Calculated properties

N5Nb3Ta (Cm) by PBEsol -> energy of formation -1.28 eV/atom
CoFe3Mn (110) surface (Imm2), 4.0 Å film by PBEsol (remark: doubtful) -> surface energy 2.79 J/m2
Mg2S5SeZn4 (Cm), neutral vacancy on the sulfur sublattice (VS) (site 5 of 5), 36-atom cell, from the pure elements by SCAN+rVV10 (remark: doubtful: it includes the strain energy of another functional's geometry) -> defect formation energy 4.35 eV
calcium zirconium trioxide (010) surface (Cmcm), 10.3 Å film by r2SCAN+D3(BJ) -> surface energy 1.96 J/m2
LiLa2FeO6 (R-3), Au substituting for Li, 1 in 4 by r2SCAN+rVV10 (remark: not the ground state) -> net spin moment of the cell 14 μB, largest spin moment on one atom 3.116 μB
Co3Ni2Ru2 (010) surface (Cm), 7.1 Å film by PBEsol -> work function 4.97 eV
yttrium dialuminide (I4_1/amd) by PBEsol -> density of states within about 0.4 eV of the Fermi level 0.534 states/eV per atom
ordered Hg0.75Cd0.25Se0.125S0.375Te0.5 (Pm) by r²SCAN -> volume 31.0 Å³/atom
O2SeSr4Te (Amm2) by HSE06 -> energy of formation -2.35 eV/atom
In6AlSb7 (P1), neutral Sb vacancy (site 1 of 7), 28-atom cell, from the pure elements by PBEsol -> defect formation energy 2.40 eV
ordered Sc0.5Al0.5N (P2/m), neutral vacancy on the nitrogen sublattice (VN) (site 3 of 4), 24-atom cell, from the pure elements by r2SCAN+D3(BJ)-ATM (remark: doubtful: it includes the strain energy of another functional's geometry) -> defect formation energy 4.22 eV
BaCa2MgSe4 (Cmcm), As substituting for Se (next to 4 Ca), 1 in 16 by r²SCAN -> substitution energy 2.83 eV
Cu6Pt (10-11) surface (R-3m), 10.4 Å film by HSE06 -> calculated band gap 0.00 eV
InLiI4O12, Ti substituting for I (site 2 of 2) in a sheet, 1 of 8 replaced by PBEsol+U -> net spin moment of the cell 1 μB, largest spin moment on one atom 0.772 μB
AuCuRh2Sc4 (10-10) surface (R-3m), 6.6 Å film by r²SCAN -> mean distance to the nearest neighbour 2.677 Å, distance between the film's outermost nuclei 5.263 Å, shortest distance between two atoms 2.520 Å
GaPtV (100) surface (I4mm), 9.7 Å film by HISS -> density of states within about 0.2 eV of the Fermi level 0.325 states/eV per atom
AuCu2InS4 (I-42m), neutral Cu vacancy, 32-atom cell by rev-vdW-DF2 (remark: doubtful: the average over energy may be far from the value at the Fermi level itself, and can even change the other way) -> density of states within about 0.4 eV of the Fermi level 0.622 states/eV per atom
ordered Ga0.5Al0.5Te0.125Se0.875 (P3m1), neutral vacancy on the gallium sublattice (VGa) (site 4 of 4), 48-atom cell, from the pure elements by LDA (remark: doubtful: it includes the strain energy of another functional's geometry) -> defect formation energy 1.40 eV
Cs2STe2Zn2 (110) surface (C2/m), 4.1 Å film by HSE06 -> electron affinity 1.34 eV
AlCu2 (P-3m1) by r²SCAN -> volume 12.3 Å³/atom
BaCo2F6 (P-31m), iron incorporated on the cobalt sublattice (FeCo), 1 in 6 by r²SCAN (remark: doubtful) -> lattice constant a 5.399 Å, lattice constant c 5.585 Å, mean distance from the doped site to its 6 nearest neighbours 2.051 Å
Ag8P (I4/mmm) by PBEsol -> volume 16.5 Å³/atom
ordered Na0.5Li0.5BeAs (P-3m1), neutral antisite arsenic on the beryllium sublattice (AsBe), 54-atom cell, from the pure elements by r2SCAN+D3(BJ) (remark: doubtful) -> defect formation energy 2.64 eV
MAX-phase CGaTi2 by AM05 -> calculated band gap 0.00 eV